With r²SCAN + T-matrix and Boltzmann transport, we obtain for interstitial boron (B_i) in 3C-silicon carbide (space group F-43m, cubic) (charge +1, no free-carrier scattering, 1e20 defects/cm³) (remark: this method missed its lab check on dopants that give free carriers; the defect's scattering is probably a little low; may not be converged in the phonon mesh) a lattice thermal conductivity (LTC) at T = 200 K of 496 W/(m K), a lattice thermal conductivity (LTC) at T = 400 K of 224 W/(m K) and a lattice thermal conductivity (LTC) at T = 600 K of 150 W/(m K).